Al2Ag3Sr in P6/mmm; r²SCAN+rVV10; theoretical Eg 0.00 eV
Lu2CaO4 in Fd-3m; r²SCAN-L (remark: doubtful); reciprocal of the direction-averaged inverse hole effective mass 1.818 m0
LiRhSe2 in P-3m1, at 4 GPa; PBEsol; theoretical smallest valence-to-conduction band gap at the same k-point 0.483 eV
Cu2AgNi3Sb2 in R3m; r²SCAN+rVV10 (remark: doubtful: it includes the strain energy of another functional's geometry); heat of formation 0.10 eV per atom
MgZrPt in P-62m; PBEsol (remark: without LO-TO splitting); highest-frequency Γ mode without LO–TO splitting 342 cm⁻¹
RuPt4NiSi4 in Amm2; AM05 (remark: doubtful: it includes the strain energy of another functional's geometry); heat of formation -0.62 eV per atom
BiFeTi3Sc3Sb in P-62c; SevenNet-0 (machine-learned potential); volume per atom 20.1 A^3/atom
Sn2PtSe6 in P-3m1, on the lattice of Sn2PtS6; rev-vdW-DF2; Voigt–Reuss–Hill shear modulus 28.56 GPa; E_VRH 76.32 GPa; single-crystal elastic constant C11 164.8 GPa; single-crystal elastic constant C12 69.11 GPa; single-crystal elastic constant C13 53.86 GPa; single-crystal elastic constant C33 76.57 GPa